Calculated properties

periclase (magnesium oxide), fluorine-vacancy pair (F$_{O}$–V$_{Mg}$), charge 0, spin 1/2, about C4v symmetry, nucleus: Mg with 6 O at 2.04 to 2.15 Å, 2.15 Å from the atom with the most spin, mean of 4 alike by HSE (remark: HSE06, which gave the structure, may spread the hole too far; the isotropic part lacks core polarization) => isotropic hyperfine constant a(²⁵Mg) 2.12 MHz, axial component b of the ²⁵Mg hyperfine tensor (A$_∥$ = A$_{iso}$ + 2b) -0.23 MHz